Task: estimate the DFT (PBEsol) result for Cd3Hg2S5 [R3m, no. 160] (uniaxial strain ∥ [0001]: -2%).
Answer: theoretical smallest direct gap 0.172 eV

Task: estimate the DFT (PBEsol) result for SrPdZn2In [Imm2, no. 44] (remark: without LO-TO splitting).
Answer: top optical phonon 193 cm-1

Task: estimate the TM result for B33 NiTi.
Answer: density of states within about 0.2 eV of the Fermi level 0.647 states/eV per atom and mean Fermi velocity 2.202 10⁵ m/s

Q: What does AM05 give for Zr4Pt3NiGe4 [R3m, no. 160] (remark: doubtful: it includes the strain energy of another functional's geometry)?
A: The energy of formation is -0.95 eV/atom.

Task: estimate the DFT (r2SCAN) result for Hf3TiC2N2 [P4/mmm, no. 123].
Answer: resistivity from phonons at 300 K (in the basal plane) 17.26 μΩ cm, resistivity from phonons at 300 K (along c) 30.20 μΩ cm, electron-phonon coupling constant λ 0.517 and electrons' mean free path at 300 K 6.637 nm

Task: estimate the vdW-DF result for Hf3ZrO8 [P1, no. 1] (remark: doubtful: it includes the strain energy of another functional's geometry).
Answer: energy of formation -3.70 eV/atom

Task: estimate the DFT (PBEsol) result for HgZnSeTe [P3m1, no. 156].
Answer: elastic constant C44 14.46 GPa, Poisson's ratio (Hill average) 0.347, longitudinal speed of sound in a polycrystal 3.200 km/s, transverse speed of sound in a polycrystal 1.549 km/s and elastic Debye temperature 170.2 K

Task: estimate the hybrid DFT (HSE06) result for CrCu3 [Fm-3m] (remark: not the ground state).
Answer: net moment 1.04 μB/atom

Q: What does r²SCAN+SOC give for KInSe [Cmcm, no. 63] (using the KAuSe cell parameters)?
A: The density of states within about 0.2 eV of the Fermi level is 0.340 states/eV per atom.

Q: What does HSE06+D3 give for Y2O2BrI [P4mm, no. 99] ([110], [001] shear strain component = +6.75%) (remark: without LO-TO splitting)?
A: The top optical phonon is 538 cm-1.

Q: What does SevenNet-0 (machine-learned potential) give for MgY2ScO [P4/mmm, no. 123] (remark: without LO-TO splitting)?
A: The top optical phonon is 236 cm-1.

Task: estimate the DD-r²SCANH result for RbK2P [Fm-3m, no. 225].
Answer: theoretical band gap 2.08 eV

Q: What does r²SCAN+rVV10 give for InGeO3 [P-31m, no. 162]?
A: The energy of formation is -1.72 eV/atom.

Q: What does HSEsol give for IrRhPt10 [I4/mmm, no. 139] (at a pressure of 4.5 GPa)?
A: The theoretical band gap is 0.00 eV.

Q: What does DFT (r2SCAN) give for Ta3Nb2 [I4/mmm]?
A: The volume is 18.1 Å³/atom.

Q: What does hybrid DFT (HSE06) give for CsTlZrF6 [P312, no. 149]?
A: The theoretical smallest direct gap is 6.385 eV.